Simulation summary

LiAgIn2SeS3 in P1; GGA-PBEsol; hole effective mass (harmonic mean over directions): 0.382 m_e; G_VRH: 15.50 GPa; Hill-averaged Young's modulus: 41.86 GPa; maximum zone-centre vibrational frequency of the computational cell: 362.6 cm⁻¹; LiAgIn2S4–LiAgIn2Se4 mixing energy (I-4 endmembers as reference): 1.593 meV/atom; Poisson's ratio ν_H in the Hill approximation: 0.350
orthorhombic Hf3TiCN3 in Pmmm, #47; GGA-PBEsol; lowest zone-center optical phonon frequency (negative if imaginary): 122.0 cm⁻¹
titanium dioxide-II; r2SCAN+D3(BJ)-ATM; static relative permittivity: 61.7 [experimental value: TiO2 (phase not stated): static permittivity 90 (ceramic, typical value, at 60 Hz)]
triclinic Na2AlGaS3Te in P1, #1; r²SCAN; direction-averaged optical dielectric constant: 4.481; n_avg (long-wavelength limit, mean over directions): 2.117
hexagonal SiGe in P-6m2, #187, (0001) in-plane biaxial strain of +1%, no out-of-plane cell relaxation; OFR2; calculated band-gap energy: 0.50 eV [experimental value: Si0.5Ge0.5 (alloy, amorphous): optical gap 1.43 eV (film, hydrogenated a-Si,Ge:H, about 50 at.% Ge, magnetron sputtered, Tauc plot)]
xenotime-type lutetium phosphate, -3% uniaxial deformation along [001]; r²SCAN; energy relative to the unstrained structure: 11.53 meV/atom; uniaxial tensile stress (negative in compression): -11.00 GPa
cubic spinel germanium nitride, +2% uniaxial deformation along [001]; HSE; lowest zone-center optical phonon frequency (negative if imaginary): 149.6 cm⁻¹
tetragonal TiVPd2Si4 in P4/mmm, #123; GGA-PBEsol (remark: without LO-TO splitting); highest phonon wavenumber at q = 0 (without LO–TO splitting): 352 cm⁻¹
orthorhombic InAl4P3As2 in Imm2, #44; LDA; incompressibility: 79 GPa
B19 TiPd in Pmma, #51; MACE-MPA-0 (machine-learned potential); E_form: -0.55 eV atom⁻¹
rhombohedral Ca2LaNbO6 in R3, #146, biaxial ε_∥ = -1%, (0001) plane; r²SCAN; lowest zone-center optical phonon frequency (negative if imaginary): 132.0 cm⁻¹; direction-averaged optical dielectric constant: 4.148; n_avg (long-wavelength limit, mean over directions): 2.037; birefringence Δn (n_e − n_o): -0.041
trigonal ZrPtS2Te2 in P3m1, #156; HSE; calculated band-gap energy: 0.00 eV
tetragonal Sc2RuFe in P4/mmm, #123; GGA-PBEsol (remark: doubtful); mean carrier speed at the Fermi energy: 2.895 10⁵ m/s
CsRbLi2Te2 in P4mm, on the lattice of CsRbLi2Se2; r²SCAN (remark: without LO-TO splitting); highest phonon wavenumber at q = 0 (without LO–TO splitting): 373 cm⁻¹
tetragonal MgScNO in P4/mmm, #123, pressurized to 2.5 GPa; HSEsol; calculated minimum direct band gap: 1.859 eV
LaC3O6H3 in R3m; r²SCAN; cell volume per atom: 10.7 Å^3/atom
tetragonal V2AgGa in P4/mmm, #123; MACE-MPA-0 (machine-learned potential); cell volume per atom: 14.8 Å^3/atom
SiC2N4 in Pn-3m, at 3 GPa; r2SCAN+D4; static relative permittivity: 4.5
monoclinic Hf2SSe3 in Pm, #6; rev-vdW-DF2; CBM effective mass: 0.47 m_e
HfO2 in Pca21; r²SCAN; lattice parameter a: 5.247 Å; b-axis length: 5.030 Å; lattice parameter c: 5.059 Å; crystallographic density D_x: 10.47 g/cc; ⟨d_NN⟩: 2.060 Å; average distance between Hf and its 7 nearest neighbours: 2.149 Å [experimental value: HfO2 (tetragonal, P42/nmc): density 10 g/cm³ (high-temperature form)]
orthorhombic MgSiPSb in I212121, #24; BEEF-vdW; incompressibility: 53 GPa
Zr2MoAu in Fm-3m; PBEsol+SOC; density of states within about 0.2 eV of the Fermi energy: 0.792 states/eV per atom; mean carrier speed at the Fermi energy: 4.030 10⁵ m/s
InGaN2 in I-42d, -0.5% biaxial strain in the (001) plane; r²SCAN; cell volume per atom: 13.3 Å^3/atom
rhombohedral RaPbSe2 in R-3m, #166; SOGGA; calculated band-gap energy: 1.31 eV